First-principles data

Q: What does PBEsol+D3 give for the (001) surface plane of cubic neodymium monophosphide [Fm-3m, No. 225] (film thickness 8.7 Å) (remark: doubtful: it includes the strain energy of another functional's geometry)?
A: The E_surf is 1.02 J/m².

Task: estimate the PET-OMat-S (machine-learned potential) result for a Zr atom occupying a La lattice site in tetragonal SrLaRh5As2 [P4/mmm, No. 123] (1/4 substitution).
Answer: energy of substitution -0.79 eV

Q: What does r2SCAN meta-GGA give for the (100) surface plane of monoclinic TiGeO4 [C2/m, No. 12] (film thickness 4.7 Å)?
A: The calculated bandgap is 2.40 eV.

Task: estimate the r2SCAN meta-GGA result for monoclinic Pt2IBr2Cl3 [Cc, No. 9].
Answer: density 5.810 g/cm^3, mean NN distance 2.391 Å, lattice constant a 6.425 Å, unit-cell parameter b 11.45 Å, c 12.52 Å and conventional-cell β 103.5 deg

Task: estimate the GGA-PBEsol result for tetragonal CaRh2Si2 [I4/mmm, No. 139].
Answer: E_f -1.01 eV/atom

Task: estimate the v2-sregTM result for a Ni atom occupying a Pt lattice site in rhombohedral MgPt2Zn2Ga2 [R-3m, No. 166] (1/8 substitution).
Answer: DOS within ~0.4 eV of E_F 0.274 states/eV per atom

Task: estimate the r2SCAN meta-GGA result for the (001) surface of Ni2GeSi [P21/m] (17.0 Å film).
Answer: mean NN distance 2.289 Å, slab thickness between the outermost nuclei 16.07 Å and shortest interatomic contact 2.245 Å

Task: estimate the LAK result for the (110) surface plane of orthorhombic K2LiInAs2 [Cmce, No. 64] (film thickness 9.9 Å) (remark: doubtful: it includes the strain energy of another functional's geometry).
Answer: E_surf 0.49 J/m²

Task: estimate the GGA-PBEsol result for a Te atom occupying a P lattice site (next to 4 Al) in rhombohedral In2Al5P3As4 [R3m, No. 160] (1/9 substitution) (remark: doubtful: it relaxed to a cell whose proportions differ from the given one's by over 8%).
Answer: energy of substitution 1.22 eV

Task: estimate the LDA+U result for an atomically thin sheet of InCrS3.
Answer: IP 6.47 eV

Q: What does MS0 give for the (001) surface plane of orthorhombic BaMgO2 [Pnma, No. 62] (film thickness 12.0 Å)?
A: The IP is 4.90 eV.

Task: estimate the HSE12s result for monoclinic Ag4Hg2SiGeSe4Te4 [C2, No. 5] (remark: doubtful: it includes the strain energy of another functional's geometry).
Answer: mixing energy relative to Ag2HgGeSe2Te2 and Ag2HgSiSe2Te2 in the C2 structure 0.633 meV per atom

Task: estimate the r2SCAN meta-GGA result for Mg2Cu4Si2S2SbTe5 [P1] (close pair).
Answer: d_min(Sb–Sb) 3.552 Å

Q: What does HSE06 hybrid DFT give for a Mo atom occupying a Cd lattice site in chalcopyrite cadmium silicon diarsenide (1/8 substitution)?
A: The calculated electronic gap between occupied and empty levels is 1.007 eV.

Q: What does GGA-PBEsol give for the (001) surface plane of tetragonal ScPd4As2 [P42/mnm, No. 136] (film thickness 4.0 Å)?
A: The E_surf is 1.29 J/m².

Q: What does HSE06 hybrid DFT give for the (11-20) surface plane of hexagonal lanthanum lutetium oxide [P63/mmc, No. 194] (film thickness 3.8 Å)?
A: The CBM depth below vacuum is 1.58 eV.

Q: What does HSE06 hybrid DFT give for the (001) surface plane of tetragonal ScFe4Si2 [P42/mnm, No. 136] (film thickness 9.3 Å) (remark: doubtful)?
A: The vacuum work function is 4.40 eV.

Task: estimate the GGA-PBEsol result for the (001) surface plane of tetragonal TaNb4 [I4/m, No. 87] (film thickness 9.8 Å).
Answer: DOS within ~0.2 eV of E_F 0.983 states/eV per atom

Task: estimate the optB88-vdW result for the (10-10) surface plane of hexagonal RhAl2 [P-62m, No. 189] (film thickness 12.3 Å).
Answer: DOS within ~0.2 eV of E_F 0.444 states/eV per atom

Task: estimate the r2SCAN meta-GGA result for the (001) surface of SrMg2Ag [Cmcm] (16.9 Å film).
Answer: DOS within ~0.2 eV of E_F 0.496 states/eV per atom

Task: estimate the GGA-PBEsol result for orthorhombic NbVO4 [Cmcm, No. 63].
Answer: volume per atom 12.6 Å3/atom

Q: What does TASK give for a Pb atom occupying an In lattice site in monoclinic MgInF5 [C2/c, No. 15] (1/4 substitution)?
A: The total magnetic moment per cell is 0.997 Bohr magnetons and the maximum local spin moment is 0.411 Bohr magnetons.

Task: estimate the HSE06 hybrid DFT result for a Pb atom occupying a P lattice site (site 1 of 2) in hexagonal calcium monophosphide [P-62m, No. 189] (1/18 substitution) (remark: doubtful: the run may have ended in a false, metastable or unconverged electronic or spin state).
Answer: calculated electronic gap between occupied and empty levels 0.000 eV, total magnetic moment per cell 0.500 Bohr magnetons and maximum local spin moment 0.079 Bohr magnetons

Task: estimate the r2SCAN meta-GGA result for tetragonal Mg3La4Y [P4/mmm, No. 123].
Answer: E_f -0.08 eV/atom

Q: What does Buckingham (force field) give for the (001) surface plane of orthorhombic titanium(IV) oxide [Pnma, No. 62] (film thickness 18.1 Å)?
A: The E_surf is 0.73 J/m².
In the lab, TiO2 (rutile, P42/mnm) shows a mean surface energy of 2.2 J/m² (anhydrous surface).

Q: What does r2SCAN+rVV10 give for Ag substituting for Si in reidite (ZrSiO4) [I41/a] (1 in 4)?
A: The total magnetic moment per cell is 1 Bohr magnetons and the maximum local spin moment is 0.291 Bohr magnetons.

Q: What does PET-OMat-S (machine-learned potential) give for HfWN [P3m1] (remark: without LO-TO splitting)?
A: The highest Γ-point phonon frequency is 542 1/cm.

Task: estimate the r2SCAN+rVV10 result for the (110) surface plane of L21 MgNi2Sb (film thickness 8.6 Å).
Answer: vacuum work function 4.09 eV

Task: estimate the MACE-MPA-0 (machine-learned potential) result for Cr2Co [I4/mmm] (remark: without LO-TO splitting).
Answer: highest Γ-point phonon frequency 229 1/cm

Task: estimate the DFT-LDA result for the (001) surface plane of monoclinic potassium hexabromoiridate [C2/m, No. 12] (film thickness 17.8 Å) (remark: doubtful).
Answer: vacuum work function 5.74 eV

Task: estimate the HSE06 hybrid DFT result for the (101) surface plane of tetragonal Ti5In4Al [P4/mmm, No. 123] (film thickness 5.8 Å) (remark: doubtful: it includes the strain energy of another functional's geometry).
Answer: E_surf 1.77 J/m²

Q: What does GGA-PBEsol give for tetragonal CoRhNi4Si6 [I4/mmm, No. 139]?
A: The DOS within ~0.4 eV of E_F is 0.503 states/eV per atom.